Compound, Space group, System, Theory, Typical I–I nearest-neighbor distance [Å], Typical nearest-neighbor distance from I to Ir [Å], Typical Ir–Ir nearest-neighbor distance [Å]
Ir, Fm-3m, "randomly placed I atoms on Ir sites, 2.9 per 100 lattice sites", DFT (PBEsol), 4.55, 2.71, 2.68